crystal, symmetry, case, method, remark, result
FeCoSnSi3, C2, -, DFT (PBEsol), -, density 6.578 g/cc; ⟨dNN⟩ 2.429 Å; a-axis length 5.015 Å; b 7.839 Å; unit cell dimension c 4.778 Å; cell angle beta (conventional cell) 121.3 deg
Sc2Cu2C, R-3m, constrained to the Sc2Ag2C lattice, HSE06 hybrid DFT, -, average DOS within approximately ±0.2 eV of the Fermi level 0.339 states/eV per atom
Al4P3As, P3m1, -, DFT (PBEsol), -, volume per atom 21.1 Å³/atom
CdSnF6, P312, constrained to the MgSnF6 lattice, r2SCAN meta-GGA, -, ⟨dNN⟩ 1.977 Å; ⟨d⟩ from the Cd site to its 6 NNs 2.162 Å
ZrTa2Ru, P4mm, -, optPBE-vdW, without LO-TO splitting, highest optical phonon frequency at Γ 214 1/cm
KHBr2, R-3m, -, DFT (PBEsol), -, elastic-constant Debye temperature TD 83.73 K
Ba4RhAsBrCl, P2/m, +2% uniaxial strain along [010], r2SCAN+D3(BJ), without LO-TO splitting, highest optical phonon frequency at Γ 153 1/cm
Zn3Al, P-6m2, -, DFT-LDA, -, lowest optical-branch frequency at the BZ center (negative for an imaginary mode) 40.89 1/cm